Calculated properties

We ran GGA-PBEsol on the band of the rock of CH3 bonded to Ge (mixed with the scissor of GeH2 bonded to C and Si; the higher in wavenumber of 2 such; one mode per cell) at the reacting site after the step GeH3CH3(g) → GeH2CH3* + H* (at the two atoms of one dimer (bare Si and bare Si)) on silicon (001) (clean, 2x1 reconstruction) (cell covering 2.4 square nanometres) (remark: not checked against measurements; the product may have lower forms) and found that its IR intensity per cell with the field normal to the surface is 1.6 km/mol.

We ran HSE06 ΔSCF on an N atom (bonded to 3 Si at 1.71 to 1.93 Å; 4.2 Å from the defect's centre; 4.1 Å into the amorphous Si4O5N2 from the other interface) at a Si dangling bond (backed by two N and one O) with added O (charge -1; 2.7 Å into the amorphous Si4O5N2 from the interface) in a stack of Si$_{4}$O$_{5}$N$_{2}$/Si(001) (remark: atoms' shifts narrowly missed their lab check; one small model of the interface) and found that its N 1s core-level shift with respect to the mean binding energy in the interior of a-Si$_{4}$O$_{5}$N$_{2}$ without the defect is -1.75 eV.

When an interstitial oxygen atom neighboring a phosphorus-for-germanium substitution in zinc-blende Si$_{0.5}$Ge$_{0.5}$ (an ordered alloy, charge 0, spin 1/2, about Cs symmetry, nucleus: O with 1 P at 1.59 Å and 1 Si at 1.64 Å, part of the defect, 1.59 Å from the atom with the most spin) is calculated with r²SCAN on HSE06 geometries (remark: this charge is never the stable one; probably depends on the cell's size; sensitive to the k-mesh; in a test radical the isotropic part was over 25% off the all-electron value), the ¹⁷O isotropic hyperfine coupling constant is -34.4 MHz and the ¹⁷O dipolar hyperfine coupling T (A∥ = a$_{iso}$ + 2T) is -0.07 MHz.

We ran PBE0-D3(BJ)//ωB97X-D3(BJ) on an intermediate of the gas-phase ligand exchange Ti(N(CH3)2)2Cl2 + BH3 → TiH(N(CH3)2)2Cl + BH2Cl (singlet, with both the old and the new bonds) (remark: not checked against measurements) and found that its H − H(separated reactants) at 298 K is -72.4 kJ mol⁻¹.

When Re migration by the vacancy mechanism in Ru2Al3 (I4/mmm) (on Ru's site, paired with a vacancy of Ru) is calculated with r²SCAN (remark: this method missed its lab check), the Q at fixed vacancy concentration is 2.85 eV.

We ran DD-PBE0 on interstitial H in amorphous In-Mg oxide (In:Mg = 5:1) (145-atom sample no. 6, Fermi level at the conduction band minimum, against ½H2) (remark: a learned potential made the glass; the activation energy is too high, to judge by measurements on In-Ga-Zn oxides) and found that its formation plus migration energy for long-range diffusion, from the lowest-energy site, charge state +1 is 0.17 eV.

When interstitial O in amorphous In-Ga oxide (In:Ga = 1:2) is calculated with HSE06 (remark: a learned potential made the glass; not checked against measurements; it may sooner change its charge at some sites; a lower hop is often missed), the standard deviation over sites of the lowest single-hop barrier (charge -2, the spare oxide ion moves on) is 0.31 eV.

When the transition state of nitrogen in-diffusion at the Al–Ru-terminated RuAl(110) surface (1.3 nitrogen atoms nm⁻², on the path linking the energetically preferred shallow (≤ 2.15 Å) and deeper (2.15–4.3 Å) subsurface positions) is calculated with rev-vdW-DF2, the ν$_{⊥}$(N) (lower of two modes perpendicular to the path, fixed host) is 315 cm⁻¹ and the higher frequency of the two N modes orthogonal to the reaction coordinate in a rigid host is 710 cm⁻¹.

We ran PBEsol ΔSCF on r²SCAN+rVV10 geometries on a C atom (bonded to 3 H and Pt; C-Pt 2.07 Å) of intact adsorbed Pt(MeCp)Me3 on bare GaN(10-10) (coverage 1.01 per nm²) (remark: not checked against measurements; partly dissociated, with a bond stretched by over 18%; at best metastable, as a reacted form is lower) and found that its core-level C 1s binding-energy shift (relative to C bonded to 3 H and Pt in gaseous Pt(MeCp)Me3) is -0.03 eV.

When a manganese-for-titanium substitution in rutile (TiO$_{2}$) (charge -1, spin 2, about D2h symmetry, nucleus: O with 2 Ti at 1.89 to 1.98 Å and 1 Mn at 1.95 Å, 1.95 Å from the atom with the most spin, mean of 4 alike) is calculated with DD-PBE0 on HSE06 geometries, the ¹⁷O isotropic hyperfine coupling constant is -1.17 MHz, the ¹⁷O dipolar hyperfine coupling T (A∥ = a$_{iso}$ + 2T) is 1.54 MHz, the oxygen-17 quadrupole coupling constant (QCC) is -2.92 MHz and the Voronoi spin population of the atom is 0.010 electrons.

We ran HISS on interstitial Ag in α-Al2O3 (R-3c) (net spin 2 μB at charge +3 and 1 μB at charge +2) (remark: the same atoms are lower as another defect) and found that its generalised configuration coordinate offset ΔQ between the +3 and +2 charge states is 1.36 amu^½ Å and its ΔR$_{max}$ between charge states +3 and +2 is 0.15 Å.

When solid In2(C8H15N2)2(Et)4 (C8H15N2 has SMILES CCC(C)N=C1CCC[N-]1) (molecular crystal, P21/c symmetry, primitive-cell Z = 2, hypothetical structure with the Al analogue as template) is calculated with rev-vdW-DF2 (remark: the real compound may be bridged, and far less volatile), the mean In-N bond length is 2.240 Å, the mean In-C bond length is 2.203 Å, the closest approach of hydrogen atoms in different molecules is 2.13 Å, the shortest C···H contact between neighbouring molecules is 2.81 Å and the closest approach of carbon atoms in different molecules is 3.59 Å.

We ran r²SCAN+rVV10 on one CO molecule in GeS$_{2}$ glass (most favorable site in one cell, center to nearest glass atom 3.3 Å before insertion, shortest contact after insertion 3.17 Å for C–S, no thermal motion) (remark: a learned potential made the glass) and found that its Bader charge q$_{mol}$ of the molecule is -0.03 e, its separation of the bonded atoms in the molecule is 1.137 Å, its maximum host-atom displacement is 0.09 Å and its strain energy E$_{strain}$ of the host glass is 0.01 eV.

When an In atom (bonded to 5 O; 3.66 Å from the defect) at an O vacancy holding two H (charge +2; as one H on metal and a hydroxyl; the missing O was bonded to 2 Ga and 1 Zn; nearest metals Ga at 1.7 Å, Zn at 2.1 Å, Ga at 2.9 Å, Ga at 3.1 Å and Zn at 3.3 Å) in amorphous In-Ga-Zn oxide (In:Ga:Zn = 1:2:1) is calculated with r²SCAN (remark: not checked against measurements; a learned potential made the glass; includes a lasting rearrangement of the glass; without the cell's charged background, about 0.2 eV higher per unit of positive charge; with the core hole its sign may differ), the initial-state In 1s core-level binding energy shift relative to the In average in the defect-free film is 0.06 eV and the In 1s binding energy shift in the initial-state approximation, relative to the same atom without the defect is -0.02 eV.

We ran TASK on r²SCAN geometries on Ge:Cd (Fd-3m, 3.12 at.% substitutional, N_Cd = 1.4×10²¹ cm⁻³) (neutral dopants in a periodic supercell, undoped r2SCAN lattice parameters, without SOC, CBM taken at L) (remark: the same calculation in HSE06 missed its lab check; the band edge that is followed isn't the host's outermost in this method) and found that its calculated change in E$_{g}$ with doping (host-like valence edge to host-like conduction edge) is -0.312 eV.

We ran r²SCAN on a lithium-for-cerium substitution in ceria (CeO$_{2}$) and found that its Q$_{Bader}$(Li), q = +1 is 0.92 e, its Q$_{Bader}$(Li), q = 0 is 0.92 e and its Q$_{Bader}$(Li), q = -3 is 0.93 e.

We ran LAK on r²SCAN geometries on an O atom (bonded to 2 In and 2 Zn; 2.41 Å from the defect) at interstitial H (charge -1; as H on metal; nearest metals Zn at 1.8 Å, In at 1.9 Å, In at 2.3 Å, Zn at 2.8 Å and Zn at 3.2 Å) in amorphous indium-zinc oxide (1:2 In:Zn) (remark: such values missed their lab check; a learned potential made the glass; usually not the lowest form at this charge; includes a lasting rearrangement of the glass) and found that its ¹⁷O quadrupole coupling constant (C_Q) is 2.69 MHz.

When the oxidative addition reaction [Cu(acac)] + SiH$_{2}$Cl$_{2}$ → [CuH(SiHCl$_{2}$)(acac)] in the gas phase (acac: acetylacetonate) is calculated with r²SCAN-D4//ωB97X-D3(BJ) (remark: the same calculation in ωB97M-V missed its lab check on transition metals' reaction enthalpies; a species has a lower, rearranged form; a species is a high-lying triplet, not what would really form), the ΔH$_{rxn}$ at 298 K is 108.2 kJ mol⁻¹.

We ran r²SCAN+rVV10 on an NbOI2-type monolayer of NbOI2 (at +4% strain along the metal-oxygen chain axis with the other axis held, relaxed from a polar start) (remark: this method missed its lab check) and found that its polar metal displacement d$_{M}$ along the metal–oxygen chain is 0.243 Å.

We ran RPBE ΔSCF on r²SCAN+rVV10 geometries on an O atom (in CO; bonded to C; O-C 1.21 Å) of the adsorbed product of the step Co(C5H5)(CO)* → Co(C5H5)* + CO* (earlier: CoCp(CO)2 dissociates at its bond to CO) on clean Al(111) surface (coverage = 0.91/nm2) (remark: its lab check passed, but had no case like this; the product may have lower forms) and found that its O 1s BE (vs. E$_{F}$, one-point calibration to experiment) is 530.20 eV.

When a slab model of the tetragonal Hf$_{0.5}$Zr$_{0.5}$O$_{2}$ (101) surface (P42/nmc, free-standing, 5 cation layers) (Miller indices referred to a 3.6 × 3.6 × 5.2 Å cell, alternating Hf and Zr planes, 3 NH$_{3}$ adsorbed per 45 Å² cell on each surface) is calculated with one-shot HSE06 on r²SCAN+rVV10 orbitals and geometries (remark: not checked against measurements; the bare film is only metastable; it may have no barrier to the lower form; sensitive to the arrangement of H; only metastable), the ionisation energy minus that of the adsorbate-free film (taken from the bulk valence band edge, mean of both sides) is -2.45 eV.

When interstitially incorporated Y in amorphous MoN (inserted into the largest voids, then relaxed, average over sites) is calculated with RPBE on r²SCAN geometries (remark: the same calculation in r2SCAN missed its lab check; a learned potential made the glass; other atoms move most in some hops; the glass settled further at some sites; single hops understate the barrier to diffusion), the energy barrier of the most facile single hop is 1.69 eV and the E$_{sol}$ at the saddle point of the easiest hop, referenced to bulk Y is -0.27 eV.

When an interstitial hydrogen atom neighboring a zinc-for-indium substitution in bixbyite In$_{2}$O$_{3}$ (at the In site with 6 O neighbors (average distance 2.19 Å), spin moment 1 μB in the +1 charge state and 0 μB in the 0 charge state, with the 0 charge state in a metastable structure) is calculated with r²SCAN (remark: such barriers missed their lab check, and real ones can be far lower), the classical barrier to electron trapping by the defect in charge state +1, from configuration-coordinate curves is 0.42 eV.

When Li on Ga's site next to interstitial H in beta-Ga2O3 (C2/m) (charge +1, spin 1, on the Ga site with 4 O at a mean 1.84 Å, about Cs symmetry, nucleus: Li with 4 O at 1.84 to 1.96 Å and 1 H at 2.11 Å, part of the defect, 1.88 Å from the atom with the most spin) is calculated with PBEsol on HSE06 geometries, the isotropic HFCC of ⁷Li is -2.49 MHz, the anisotropic ⁷Li hyperfine constant b (A∥ = a + 2b) is 1.16 MHz, the ⁷Li quadrupolar coupling constant C$_{Q}$ is 0.14 MHz and the Voronoi spin population of the atom is -0.005 electrons.

We ran HISS on N-on-O substitutional defect near the amorphous SiO$_{2}$/amorphous InGaZnO$_{4}$ heterointerface (a-InGaZnO$_{4}$ side of interface 2, d = 6.3 Å) (remark: one site in one model; a metastable level in HSE06; includes a wider rearrangement of the stack; an unsure charge correction; its depth differs with its charge; the same calculation in HSE06 missed its lab check) and found that its (+5/+4) charge transition level above the a-InGaZnO$_{4}$ VBM is 2.23 eV and its (+4/+3) charge transition level above the a-InGaZnO$_{4}$ VBM is 2.46 eV.

We ran r²SCAN on regular Si-O bonding site near the all-amorphous interface of Hf$_{0.5}$Zr$_{0.5}$O$_{2}$ on SiO$_{2}$ (1.5 Å into the amorphous SiO2 from interface 1, total charge 0, reaction: Si-O + H2 → Si-H + H-O) (remark: one path at one site in one model; only H's modes are counted; not checked against measurements) and found that its zero-point energy of the transition state minus that of the reactant state, with hydrogen is -0.003 eV, its zero-point energy contribution to the forward reaction barrier for deuterium is -0.002 eV, its ΔE$_{ZPE}$,rev (H) is -0.130 eV, its ZPE correction to the reverse activation energy (D) is -0.092 eV, its ZPE correction to ΔE$_{rxn}$ with ordinary hydrogen (protium) is 0.127 eV and its change in reaction energy due to zero-point energy, deuterated is 0.090 eV.

We ran HSE06 on an interstitial hydrogen atom neighboring an indium-for-hafnium substitution in monoclinic HfO$_{2}$ (charge +1, spin 1/2, about C1 symmetry, nucleus: Hf with 7 O at 2.07 to 2.20 Å, 2.07 Å from the atom with the most spin) (remark: the isotropic part lacks core polarization) and found that its ¹⁷⁷Hf A-tensor eigenvalue of smallest magnitude is -21.0 MHz, its principal component of A(¹⁷⁷Hf) with the second-largest magnitude is -22.9 MHz and its ¹⁷⁷Hf HFC principal value A$_{ii}$ (greatest in magnitude) is -23.5 MHz.

We ran GGA-PBEsol on polar orthorhombic (Pca21) Hf$_{0.5}$Zr$_{0.5}$O$_{2}$ with Sr on 3.12% of the cation sites and compensating vacancies on 1.56% of the O sites (film orientation (001), biaxial strain +3%, one Zr$_{16}$Hf$_{15}$SrO$_{63}$ SQS, switching path: uniform, via Pbcm, oxygen through the cation planes) (remark: not checked against measurements) and found that its polarization switching barrier is 155.9 meV per formula unit, its energy of the polarization-reversed state with respect to the starting state, for a fixed dopant arrangement is 0.8 meV per formula unit and its P$_{sp}$ (half the switching charge along c) is 71.2 μC/cm2.

When the C-for-Si substitution in the near-interface region of SiO$_{2}$ on polar-oriented 4H-SiC (1.3 Å into amorphous SiO$_{2}$ from interface 2 (C face, (000-1), of 4H-SiC), site bonded to 4 O) is calculated with r²SCAN (remark: one site in one model; a metastable level in HSE06; involves a charge that breaks a bond of the interface's own; the same calculation in HSE06 missed its lab check), the 0/-1 CTL referenced to the 4H-SiC VBM is 1.90 eV.

We ran r²SCAN on an antimony-for-nitrogen substitution in wurtzite AlN (P6$_{3}$mc, No. 186) (total magnetic moment 1 μB for q = +1 and 0 μB for q = 0) (remark: this method missed its lab check) and found that its (+1/0) CTL above the VBM is 1.51 eV and its (+1/0) CTL below the CBM is 3.39 eV.

We ran rev-vdW-DF2 on r²SCAN+rVV10 geometries on the reaction Se-Se + HBr → Se-Br + H-Se of one molecule with one Se-Se bond in GeSe$_{2}$ glass (at one 2.36 Å bond picked as typical, with the attacked Se bonded to 1 Ge and 1 Se, and the leaving Se to 1 Se and 1 Ge at an angle of 101° to the bond) (remark: not checked against measurements; a learned potential made the glass) and found that its pre-reaction complex (PRC) formation energy from the free gas molecule and the empty glass host is -0.28 eV.

When O_i point defect near the interface of a-HfO$_{2}$ on a-InGaZnO$_{4}$ (6.9 Å from interface 2 inside amorphous InGaZnO$_{4}$, coordinated by 1 In + 1 O + 1 Zn in the 0 charge state and by 1 Ga + 3 Zn in the -2 state) is calculated with HISS (remark: one site in one model; a metastable level in HSE06; the glass itself may hold the carrier; includes a wider rearrangement of the stack; the same calculation in HSE06 missed its lab check), the (0/-1) charge transition level above the a-InGaZnO$_{4}$ VBM is 2.86 eV.